| compound | space group | theory | result |
|---|---|---|---|
| TeSe4 | Cc, #9 | r2SCAN+rVV10 | field gradient Vzz (Te) -26.7 ×10²¹ V/m²; field gradient's asymmetry (Te) 0.55 |
| BaSrBe2Cl8 | R-3, #148 | r2SCAN+rVV10 | mean Bader basin volume (Ba) 27.5 Å³; mean Bader basin volume (Sr) 19.1 Å³; mean Bader basin volume (Be) 1.8 Å³; mean Bader basin volume (Cl) 30.0 Å³ |
| Pr2MgNi2 | P4/mbm, #127 | DFT-r2SCAN | field gradient Vzz (Mg) 0.65 ×10²¹ V/m²; field gradient's asymmetry (Mg) 0.00; quadrupole coupling size (Mg) 3.12 MHz; highest NQR line (Mg) 0.937 MHz; field gradient Vzz (Ni) 3.57 ×10²¹ V/m²; field gradient's asymmetry (Ni) 0.12 |
| Cu2CdSnSe2S2 | Fmm2, #42 | DFT-r2SCAN | distance to the next valence band 0.00 eV |